DFT results

SrCa3S4 [P4/mmm] | revTPSS | calculated band-gap energy: 2.46 eV
Ca2C4N4SeS3 [P1, no. 1] | r²SCAN (remark: doubtful) | harmonic average of the effective mass of holes over crystal directions: 1.421 m₀
YAg5 [P4/mmm, no. 123], with the lattice vectors of Mg5Y | BEEF-vdW | electronic density of states near the Fermi level (within about 0.2 eV): 0.546 states/eV per atom
Al2Co3Fe [P4/mmm, no. 123] | HSEsol | electronic density of states near the Fermi level (within about 0.4 eV): 0.167 states/eV per atom | spin polarization P close to the Fermi level: 27.72 % | maximum spin magnetic moment on a single atom: 3.257 Bohr magnetons
SnNi3Ge2 [P6/mmm] | PET-OMat-S (machine-learned potential) | mean atomic volume: 15.2 Å^3/atom
TaSrNO2 [P4mm, no. 99] | SCAN | mean atomic volume: 13.5 Å^3/atom
B4P2AsSb [Pmm2, no. 25], pressurized to 15 GPa | GGA-PBEsol | mean atomic volume: 12.3 Å^3/atom
Ag2CuO [C2/m, no. 12] | PBEsol+U (remark: doubtful: it includes the strain energy of another functional's geometry) | formation energy referenced to the P-31m phases of Ag3O and Cu3O: 7.848 meV atom⁻¹
Li2RbCsTe2 [P4mm, no. 99] | r²SCAN | mean atomic volume: 34.3 Å^3/atom
TaPtAl [F-43m], -1.2% uniaxial strain along [110] | SevenNet-0 (machine-learned potential) | mean atomic volume: 18.6 Å^3/atom
IrTi3Zr2 [R-3m, no. 166] | r²SCAN | mean atomic volume: 18.3 Å^3/atom
KCsGeCl6 [F-43m, no. 216] | r²SCAN | static dielectric constant: 8.0
Bi2Ca2Ba3O2 [P-4m2, no. 115] | MACE-MPA-0 (machine-learned potential) | formation energy from the elements: -1.65 eV per atom
TiRe [Pm-3m] | GGA-PBEsol | electronic density of states near the Fermi level (within about 0.2 eV): 0.736 states/eV per atom | Fermi velocity averaged over the Fermi surface: 6.349 10⁵ m/s | direction-averaged ωp: 7.912 eV | product of resistivity and electron mean free path, averaged over directions: 6.250 10⁻¹⁶ Ω m²
ZrHf2S6 [Cm, no. 8], +2% strain applied along the [100] axis | GGA-PBEsol (remark: doubtful) | average electronic part of the relative permittivity: 11.03 | zero-frequency electronic refractive index (directional average): 3.322
GaAl3Mg2O8 [R-3m, no. 166] | MACE-MPA-0+D3(BJ) (machine-learned potential) | formation energy from the elements: -3.00 eV per atom
InCu5 [P-6m2, no. 187] | r²SCAN+SOC | mean atomic volume: 13.5 Å^3/atom
ThOHI [R-3m, no. 166] | rVV10 | formation energy from the elements: -2.31 eV per atom
CuMgNaSe2 [P2/c, no. 13] | HSE (remark: doubtful) | harmonic average of the effective mass of holes over crystal directions: 0.844 m₀
CuNiTe [F-43m, no. 216], pressurized to 15 GPa | MS2 | electronic density of states near the Fermi level (within about 0.2 eV): 0.431 states/eV per atom | Fermi velocity averaged over the Fermi surface: 7.059 10⁵ m/s
MoNbSeTe3 [P3m1, no. 156], (0001) in-plane biaxial strain of +3%, no out-of-plane cell relaxation | rVV10 | spin polarization P close to the Fermi level: -35.62 % | maximum spin magnetic moment on a single atom: 0.451 Bohr magnetons | strain energy: 19.25 meV atom⁻¹ | average in-plane normal stress (+ tensile, − compressive): 3.734 GPa
InAg2NaCl6 [R3, no. 146] | WC (remark: without LO-TO splitting) | maximum zone-center phonon frequency (no LO-TO splitting): 263 cm^-1
NbAlO4 [Pnc2, no. 30] | HISS (remark: doubtful) | average electron effective mass: 2.99 m₀
SrCaBr2 [R-3m] | WC | electronic density of states near the Fermi level (within about 0.2 eV): 0.610 states/eV per atom | Fermi velocity averaged over the Fermi surface: 3.368 10⁵ m/s